{"formula": "YPt3Al9", "sg": "R32", "xc": "r2SCAN", "remark": "metallic, and in good metals electrons carry most of the heat", "ratio of bulk modulus to shear modulus": 1.55, "longitudinal sound velocity [km/s]": 5.95, "shear wave velocity [km/s]": 3.50, "mean acoustic wave velocity [km/s]": 3.88, "TD [K]": 445, "κ_min [W m⁻¹ K⁻¹]": 1.1}
{"formula": "Y2RuPt3Ge4", "sg": "P-4m2", "xc": "r2SCAN", "remark": "metallic, and in good metals electrons carry most of the heat", "ratio of bulk modulus to shear modulus": 3.03, "longitudinal sound velocity [km/s]": 4.57, "shear wave velocity [km/s]": 2.19, "mean acoustic wave velocity [km/s]": 2.46, "TD [K]": 279, "κ_min [W m⁻¹ K⁻¹]": 0.72}